orthorhombic Ca6PdAu5(010) surface (space group Cmmm), 7.5 Å film
functional: HISS
remark: doubtful
electronic DOS in a window of about ±0.2 eV centered on the Fermi energy: 0.403 states/eV per atom

Ca2Ag, (10-10)-oriented film, about 7 Å thick, with La for the outermost Ca
functional: HSEsol
work function φ: 2.81 eV

orthorhombic Zn2InPN4 (space group Pmn2_1)
functional: DFT-PBEsol
isotropic shear modulus μ (Hill approximation): 85.34 GPa
isotropic Young's modulus in the Voigt–Reuss–Hill (VRH) scheme: 220.5 GPa
Poisson's ratio (Voigt–Reuss–Hill average): 0.292
polycrystalline longitudinal sound velocity: 6.943 km/s
transverse wave speed cT in a polycrystalline solid: 3.763 km/s
θD^el: 554.6 K

Bi2InO4F (space group C2/m)
functional: DFT-PBEsol
remark: without LO-TO splitting
highest optical phonon frequency at Γ: 499 cm-1

rhombohedral Pd3Se4 (space group R-3m), Te_Se (site 1 of 2), 1 in 16
functional: HSE06+D3(BJ)
substitution energy E_sub: -0.16 eV

monoclinic TiNb2C2(110) surface (space group C2/c), 13.3 Å film
functional: DFT (r2SCAN)
work function φ: 3.56 eV

monoclinic WSnS4 (space group C2/m), nanosheet, 1 layer
functional: DFT (LDA)
electronic DOS in a window of about ±0.2 eV centered on the Fermi energy: 0.371 states/eV per atom

Mg2La4Ir5RhGa8 (space group I-42m)
functional: PET-OMAD-S (machine-learned potential)
largest normal-mode wavenumber at the simulation cell's Brillouin-zone center: 284.0 cm-1
mixing enthalpy with respect to P-4m2 MgLa2Ir3Ga4 and P-4m2 MgLa2Rh3Ga4: -2.055 meV/atom